low-density amorphous structure of InGaZnO₄ at 4.75 grams per cubic centimetre, Zn atom (neighbours O at 1.90, 2.03 and 2.20 Å; H at 1.68 Å; nearest metal Zn at 2.68 Å; 1.68 Å from the defect) at an O vacancy holding one H (charge 0; as H on metal; the missing O was bonded to 2 In and 1 Zn; nearest metals In at 2.1 Å, Zn at 2.2 Å, In at 2.4 Å, Ga at 3.1 Å and Ga at 3.8 Å) by r2SCAN (remark: a learned potential made the glass; it may ionize in a larger cell; this form is never the stable one in HSE06) => spin-up minus spin-down s-electron count in the atomic PAW sphere 0.006 electrons, np↑ − np↓ within the atomic PAW sphere 0.005 electrons, l = 2 spin population in the atom's PAW augmentation sphere 0.004 electrons